First-principles data

Compound  System  Method  Z*(Eu), mean [e]  Z*(Hf), mean [e]  Z*(Zr), mean [e]  Z*(O), mean [e]
vacancy-compensated Eu-doped Hf0.5Zr0.5O2 (monoclinic, P21/c) with 18.8% Eu on cation sites and 4.69% vacancies on O sites  cell and ions relaxed to zero stress, single Hf13Zr13Eu6O61 SQS cell  r2SCAN+rVV10  3.97  5.14  5.13  -2.58